DFT results

[r2SCAN] LiSr2RuO6 (P21/c): closest Ru–O contact distance = 1.87 Å, closest Li–O contact distance = 2.04 Å, closest Sr–O contact distance = 2.56 Å
[HSE06] Ca2Mg(BO3)2 (R-3m, rhombohedral): calculated VBM–CBM gap = 5.76 eV
[r2SCAN] Ti4Fe5Ga (P4/mmm): shear elastic modulus = 113 GPa, elastic modulus = 278 GPa, Poisson ratio = 0.24, calculated density = 7.17 g/cc, hydrostatic bulk modulus = 176 GPa, universal elastic anisotropy index = 0.20
[r2SCAN+rVV10] BaSr3Pd (Pc, monoclinic): EFG Vzz (Ba) = -3.41 ×10²¹ V/m², electric field gradient asymmetry η at the barium nucleus = 0.65, unsigned quadrupole coupling constant (QCC) of Ba = 19.5 MHz, highest ν_NQR(Ba) = 10.4 MHz, EFG Vzz (Pd) = 2.58 ×10²¹ V/m², electric field gradient asymmetry η at the palladium nucleus = 0.34
[r2SCAN] Tl2PuF6 (P42/mnm, tetragonal): m*_DOS (electrons) = 30 mₑ, Nc at 300 K = 4.1e+21 cm⁻³, CB1–CB2 separation within the CBM spin channel = 0.00 eV, energy separation to the opposite-spin conduction band minimum = 0.95 eV, mh = 25 mₑ, density of states effective mass of holes = 19 mₑ
[r2SCAN+U shifted to the HSE06 gap] CsMnTiOF5 (Imma, orthorhombic): na(589 nm) = 1.88, b-axis refractive index at 589 nm = 1.59, n (E ∥ c, λ = 589 nm) = 1.60
[r2SCAN] HfRhZn (Cmcm): formation energy per atom = -0.74 eV/atom
[HSE06] Na2HPO4 (P21/c): calculated VBM–CBM gap = 6.76 eV
[r2SCAN] Gd2YIrAu2In3 (Amm2, orthorhombic): density of states at the Fermi energy including spin-orbit interaction = 0.54 per eV per atom
[r2SCAN+U] RbFeF4 (P4/mbm): average atomic basin volume of rubidium from Bader analysis = 26.1 Å3, average atomic basin volume of iron from Bader analysis = 7.1 Å3, average atomic basin volume of fluorine from Bader analysis = 14.9 Å3
[r2SCAN] Na6CuF8 (I4/mmm, tetragonal): calculated minimum direct energy gap = 1.23 eV
[r2SCAN] CaRh4In3 (P4/mmm): optical absorption per unit volume of a small spherical particle in water between 400 and 700 nm = 18 μm²/μm³, optical absorption per unit volume of a small spherical particle in water between 700 and 1350 nm = 5.1 μm²/μm³
[r2SCAN] LuFeH5 (Cmcm, orthorhombic): valence-band separation Ev1 − Ev2 = 0.03 eV
[r2SCAN] Ca2PdCu4Ga3 (P-4m2, tetragonal): Fermi-level density of states = 0.42 per eV per atom
[r2SCAN] BaTiNb2O8 (C2/m): closest Nb–O contact distance = 1.79 Å, closest Ti–O contact distance = 1.91 Å, closest Ba–O contact distance = 2.75 Å
[r2SCAN] Y4Mg3Au (P4/mmm): reflectance at 450 nm = 48 %, reflectance at 550 nm = 52 %, reflectance at 633 nm = 54 %, reflectance at 650 nm = 54 %